First-principles data

Crystal; Space group; Functional; Magnetization M [μB/atom]
Li3Au5S4; R-3m; HSEsol; 0.00